TlAgTe [Pnma] by r2SCAN+rVV10 => CBM effective mass 0.23 mₑ
K$_2$MgPa$_2$Se$_6$ [C2/m] by r2SCAN+rVV10 => CBM effective mass 3.60 mₑ
ZnNi$_9$O$_{10}$ [P$\bar{1}$] by r2SCAN+U => CBM effective mass 0.38 mₑ
Na$_2$CaI$_2$Br$_2$ [C2/m] by r2SCAN+rVV10 => CBM effective mass 0.68 mₑ
NaIn$_2$F$_7$ [Cmmm] by r2SCAN meta-GGA => CBM effective mass 0.49 mₑ
C22H27Cl2NPb [C2] by r2SCAN+rVV10 => CBM effective mass 3.60 mₑ
Gd$_2$Sc$_2$BI$_5$ [C2/m] by r2SCAN+rVV10 => CBM effective mass 2.00 mₑ
C$_2$H$_{18}$N$_{18}$ [P$\bar{1}$] by r2SCAN+rVV10 => CBM effective mass 11.00 mₑ